DFT results

crystal & symmetry & method & calculated band gap E_g [eV] \\
\hline
InAlAsSb & R3m & PBE0 & 1.05 \\